Simulation summary

We ran DFT (r2SCAN) on beta-strontium disilicide and found that its shear modulus is 42 GPa and its Young's modulus is 102 GPa.
We ran DFT (r2SCAN) on cubic antiperovskite Mg₃SbN and found that its shear modulus is 68 GPa and its Young's modulus is 162 GPa.
When In5 Se8 (F-43m, No. 216) is calculated with r2SCAN+rVV10, the shear modulus is 9 GPa and the Young's modulus is 26 GPa.
We ran DFT (r2SCAN) on B1 S3 Tm4 (R-3m, No. 166) and found that its shear modulus is 61 GPa and its Young's modulus is 151 GPa.
We ran DFT (r2SCAN) on Yb2Cr2C3 (C2/m) and found that its shear modulus is 59 GPa and its Young's modulus is 153 GPa.
When C1 Co1 Ho2 (P2₁/m, No. 11) is calculated with DFT (r2SCAN), the shear modulus is 42 GPa and the Young's modulus is 110 GPa.
When As1 La5 Pb3 (P6₃/mcm, No. 193) is calculated with DFT (r2SCAN), the shear modulus is 29 GPa and the Young's modulus is 73 GPa.
When B1 Cs1 Li2 S3 (Pnma, No. 62) is calculated with DFT (r2SCAN), the shear modulus is 12 GPa and the Young's modulus is 32 GPa.